{"formula": "dissociation of adsorbed CH2 into adsorbed CH and adsorbed H on the Si-terminated (011) surface of IrSi (b < a < c setting) precovered with 7.6 Si per nm²", "case": "slab area 1.57 × 10⁻¹⁴ cm² per cell", "xc": "harmonic transition-state theory on RPBE//rev-vdW-DF2", "log10 of the forward rate constant in s⁻¹ (200 °C)": -1.0, "log10 of the forward rate constant in s⁻¹ (300 °C)": 1.5, "log10 of the forward rate constant in s⁻¹ (400 °C)": 3.2, "log10 of the backward rate constant in s⁻¹ (300 °C, per site at unit coverages)": -2.2}
{"formula": "dissociation of adsorbed (CH3)3CNH2 to adsorbed CH3C(CH2)(CH3)NH2 and H on Rh(111) with 1.9 preadsorbed acetylacetonate ligands per nm²", "case": "1.57 nm² cell, acac: acetylacetonate", "xc": "harmonic transition-state theory on RPBE//rev-vdW-DF2", "remark": "may be too fast, as any rise to the separated fragments isn't counted; the reactant is unbound in this method, so this means little", "log10 of the forward rate constant in s⁻¹ (200 °C)": 3.7, "log10 of the forward rate constant in s⁻¹ (300 °C)": 5.3, "log10 of the forward rate constant in s⁻¹ (400 °C)": 6.4}
{"formula": "α-TeO2", "case": "gold interstitial defect, chemical potentials referenced to the elemental phases", "xc": "r2SCAN with HSE06 band edges", "remark": "a lower state may be missing; not checked against measurements", "formation energy with Fermi level in mid gap [eV]": 2.96, "most stable charge with Fermi level in mid gap [e]": 1}
{"formula": "baddeleyite (ZrO2)", "case": "fluorine replacing oxygen next to aluminum replacing zirconium, charge +1, spin 1/2, on the O site with 3 Zr at a mean 2.09 Å, about C1 symmetry, nucleus: Al with 5 O at 1.85 to 1.98 Å, part of the defect, 2.93 Å from the atom with the most spin", "xc": "PBEsol on HSE06 geometries", "remark": "a lower, rearranged state exists", "quadrupole coupling eQVzz/h of ²⁷Al [MHz]": 9.93, "net spin on the atom (in its Voronoi cell) [electrons]": -0.003}
{"formula": "A-type La2O3", "case": "lanthanum vacancy next to hafnium replacing lanthanum, charge +1, spin 1/2, about C1 symmetry, nucleus: La with 7 O at 2.28 to 2.80 Å, 4.0 Å from the atom with the most spin", "xc": "DD-PBE0 on HSE06 geometries", "remark": "a lower, rearranged state exists", "net spin on the atom (in its Voronoi cell) [electrons]": -0.001}
{"formula": "Al7BN8", "sg": "Cm, #8", "case": "nickel replacing aluminum, chemically ordered alloy, 4b site, 4 N neighbors, mean bond length 1.90 Å", "xc": "HSE06", "remark": "less sure for a partly filled d or f shell; the host's gap may be too narrow; this method missed its lab check", "transition level above valence band (+2/0) [eV]": 1.03, "transition level below conduction band (+2/0) [eV]": 4.01, "transition level above valence band (0/-1) [eV]": 1.84, "transition level below conduction band (0/-1) [eV]": 3.21, "transition level above valence band (-1/-2) [eV]": 3.98, "transition level below conduction band (-1/-2) [eV]": 1.07}
{"formula": "bare (10-10) face of beta-Si3N4", "case": "Al atom (in CH3Al; bonded to C, and to 3 N of the surface) of reacted AlMe3 (split into CH3Al (on N) and 2 × CH3 (on Si)), θ = 0.76 nm⁻²", "xc": "PBEsol ΔSCF on r2SCAN+rVV10 geometries", "remark": "its lab check passed, but had no case like this; its calibration, in a metal, may not carry over; other products may be lower", "core-level Al 2p3/2 binding energy (from the vacuum level of the adsorbate-free surface, calibrated to one measured line) [eV]": 79.49}
{"formula": "cubic SrTiO3", "sg": "Pm-3m", "case": "Pb on Ti's site", "xc": "DD-RSH-CAM", "remark": "this charge state isn't settled", "distance from the Pb atom to its nearest neighbour, O (charge -2) [Å]": 2.28, "displacement of the Pb atom from the lattice site (charge -2) [Å]": 0.21}
{"formula": "rhodium silicide (RhSi)", "sg": "Pnma, #62", "case": "magnesium replacing silicon, Δμi ≤ 0 and vacancy E_f ≥ 0 as the only bounds on the rich limits, no limits from other compounds", "xc": "optB86b-vdW on r2SCAN geometries", "remark": "not checked against measurements", "solution energy (Rh-rich, Mg from bulk Mg) [eV]": -0.22, "solution energy (Si-rich, Mg from bulk Mg) [eV]": 1.35}
{"formula": "a shorted capacitor of wurtzite Al0.67Sc0.33N (0001) between Pt(111) electrodes", "case": "8 cation planes thick, ordered alloy with zigzag chains of the rarer cation, fcc Pt strained to fit the film, abrupt single-domain model, with 1 N removed and 1 O added for each outermost cation at its top interface, polarized toward the top interface, at the interface that the polarization points toward", "xc": "r2SCAN+rVV10", "remark": "not checked against measurements", "areal density of contacts from the film's Al to the electrode's Pt [per nm²]": 14.5, "shortest length of contacts from the film's Al to the electrode's Pt [Å]": 2.33, "mean length of contacts from the film's Al to the electrode's Pt [Å]": 2.49, "areal density of contacts from the film's Sc to the electrode's Pt [per nm²]": 10.9, "shortest length of contacts from the film's Sc to the electrode's Pt [Å]": 2.61, "mean length of contacts from the film's Sc to the electrode's Pt [Å]": 2.62}
{"formula": "4H-SiC", "case": "oxygen replacing carbon next to nitrogen replacing carbon, hh configuration (hexagonal C site + hexagonal C site), total magnetic moment 1 μB for q = +2 and 0 μB for q = +1, metastable configuration for q = +1", "xc": "HSE06", "remark": "the pair isn't bound at some charges; such barriers missed their lab check, and real ones can be far lower", "classical capture barrier from the configuration-coordinate curves (hole capture at charge +1) [eV]": 0.10, "Marcus capture barrier (hole capture at charge +1) [eV]": 0.25}
{"formula": "wurtzite AlN", "sg": "P63mc", "case": "Ca on Al's site next to a vacancy of N, in its lowest form at each charge", "xc": "r2SCAN", "remark": "not checked against measurements", "relaxation volume (charge 0) [Å³]": 8.8, "slope of the formation energy with tensile biaxial strain in the (001) plane (charge 0) [meV/%]": -224, "slope of the formation energy with tensile strain under uniaxial stress along [100] (charge 0, minimum over orientations) [meV/%]": -95, "slope of the formation energy with tensile strain under uniaxial stress along [100] (charge 0, maximum over orientations) [meV/%]": -49}
{"formula": "monoclinic HfO2", "sg": "P21/c", "case": "Si on Hf's site next to Si on Hf's site, net spin 0 μB at charge 0 and 1 μB at charge -1", "xc": "HSE06", "remark": "one charge is never the lowest (negative U); one vibration describes it poorly; the host also self-traps holes; from an extrapolated curve; such barriers missed their lab check, and real ones can be far lower", "Marcus capture barrier (hole capture at charge -1) [eV]": 0.57}
{"formula": "cubic Y2O3", "case": "aluminum replacing yttrium, 6-fold O-coordinated Y site, mean distance 2.28 Å, total magnetic moment 2 μB for q = +2 and 1 μB for q = +1", "xc": "DD-r2SCAN", "mass-weighted displacement ΔQ between the charge states (+2/+1) [amu^½ Å]": 2.69, "largest displacement of an atom between the charge states (+2/+1) [Å]": 0.16}
{"formula": "the reaction (CH3)2NNH2* → N(CH3)2* + NH2* on Mo(110) precovered with 2.3 (EtCp) per nm²", "case": "1.75 nm² cell", "xc": "harmonic transition-state theory on optB88-vdW//rev-vdW-DF2", "remark": "the same calculation in rev-vdW-DF2 missed its lab check on clean surfaces' barriers; may be too fast, as any rise to the separated fragments isn't counted", "log10 of the forward rate constant in s⁻¹ (200 °C)": 8.8, "log10 of the forward rate constant in s⁻¹ (300 °C)": 9.4, "log10 of the forward rate constant in s⁻¹ (400 °C)": 9.9}
{"formula": "*BHOC(CF3)(CHC(CF3)(O)) dissociation to *hfac + *BH on Ir(100)", "case": "hfac: hexafluoroacetylacetonate", "xc": "rev-vdW-DF2", "B-O distance in the transition state (breaking bond) [Å]": 1.93, "magnitude of the transition state's imaginary frequency (rigid slab) [cm-1]": 322, "net Bader charge on the adsorbate in the transition state [e]": -0.66, "zero-point correction to the forward barrier [eV]": -0.06}
{"formula": "zinc-blende GaP", "sg": "F-43m", "case": "Os on Ga's site, charge 0, spin 1/2, about C3v symmetry, nucleus: Os with 4 P at 2.27 to 2.30 Å, part of the defect and with the most spin", "xc": "HSE06", "remark": "transition-metal guests' couplings missed their lab check; much of the isotropic part may be the PAW potential's error; the PAW potential made test molecules' isotropic parts too large; the orbital term is left out, and may be large; the isotropic part lacks core polarization; in a test radical the isotropic part was over 25% off the all-electron value", "isotropic ¹⁸⁹Os hyperfine coupling a [MHz]": -106}
{"formula": "an NbOI2-type monolayer of TaOClBr (Cl and Br on alternate bridges, with the metals paired across Cl)", "case": "relaxed from a polar start", "xc": "r2SCAN", "remark": "the same calculation in r2SCAN+rVV10 missed its lab check; it has no polar well; another form is lower than the polar one", "polar displacement of the metals along the metal-oxygen chain axis [Å]": 0.000}
{"formula": "Ga-Zn-O in the amorphous phase (Ga:Zn at. ratio 2:1)", "case": "Ga atom (bonded to 4 O; 3.17 Å from the defect) at interstitial H (charge -1; as a hydroxyl; nearest metals Ga at 2.5 Å, Zn at 2.5 Å, Zn at 2.5 Å, Ga at 3.0 Å and Ga at 3.0 Å)", "xc": "LAK on r2SCAN geometries", "remark": "such values missed their lab check; a learned potential made the glass; metals trap two of the electrons; includes a lasting rearrangement of the glass", "quadrupole coupling C_Q of ⁷¹Ga [MHz]": 33.0}
{"formula": "gas-phase ligand exchange between B(CH3)3 and GeH4 to form BH(CH3)2 and GeH3CH3", "xc": "transition-state theory with Eckart tunneling on ωB97M-V//ωB97X-D3(BJ)", "remark": "not checked against measurements", "log10 of the rate constant in cm³ molecule⁻¹ s⁻¹ (100 °C, high-pressure limit)": -34.6, "log10 of the rate constant in cm³ molecule⁻¹ s⁻¹ (200 °C, high-pressure limit)": -30.2, "log10 of the rate constant in cm³ molecule⁻¹ s⁻¹ (300 °C, high-pressure limit)": -27.3, "log10 of the rate constant in cm³ molecule⁻¹ s⁻¹ (400 °C, high-pressure limit)": -25.3}
{"formula": "In-Zn-O in the amorphous phase (In:Zn at. ratio 2:1)", "case": "O atom (bonded to 2 In and 2 Zn; to 2 In and 1 Zn without the defect; 2.70 Å from the defect) at an O vacancy holding one H (charge -1; as H on metal; the missing O was bonded to 3 In; nearest metals In at 1.7 Å, In at 1.9 Å, In at 2.2 Å, In at 3.3 Å and In at 3.7 Å)", "xc": "r2SCAN", "remark": "such values missed their lab check; a learned potential made the glass; it may ionize in a larger cell; metals trap two of the electrons, and in HSE06 such forms are almost never as stable as charge +1", "quadrupole coupling C_Q of ¹⁷O [MHz]": -2.47, "field-gradient asymmetry η": 0.84}
{"formula": "isolated GeO2(100) slab of 6 cation planes built from the α-PbO2-like Pbcn phase", "case": "indices for (a, b, c) = (4.3, 5.3, 4.8) Å, 1 H2O(ads) per 25 Å² on each side", "xc": "r2SCAN+rVV10", "remark": "not checked against measurements; sensitive to the arrangement of H; the k-mesh can miss a band edge", "ionisation energy (mean of both faces) [eV]": 7.98, "electron affinity (mean of both faces) [eV]": 4.97, "calculated band gap (counting any surface states) [eV]": 3.02}
{"formula": "clean (0001) surface of ruthenium", "case": "surface Ru atom (bonded to 9 Ru, and to 2 C and Ni of the adsorbate; 0.1 Å above the adsorbate-free surface's top heavy atom) beside intact adsorbed NiCp2, θ = 0.99 nm⁻²", "xc": "PBEsol ΔSCF on r2SCAN+rVV10 geometries", "remark": "its lab check passed, but had no case like this; partly dissociated, with a bond stretched by over 18%", "core-level Ru 3d5/2 binding energy (from the Fermi level, calibrated to one measured line) [eV]": 279.81, "core-level Ru 3d5/2 binding-energy shift (relative to the substrate's own line) [eV]": -0.18}
{"formula": "tantalum silicide (TaSi2)", "sg": "P6_222, #180", "case": "nitrogen interstitial defect, most stable position, N coordination: 2 Si + 1 Ta, N precursor: NH3, by-product: H2", "xc": "r2SCAN+rVV10 on rescaled r2SCAN geometries", "remark": "not checked against measurements", "solution energy (without zero-point energy) [eV]": 2.67, "solution energy (with zero-point energy from r2SCAN) [eV]": 2.27}